[DFT (r2SCAN)] O2 molecule at an interstitial site in amorphous InGaZnO with an In:Ga:Zn ratio of 1:4:1 (remark: a learned potential made the glass; not checked against measurements, and a related check on crystals missed): site-to-site σ of the effective U beside voids = 0.47 eV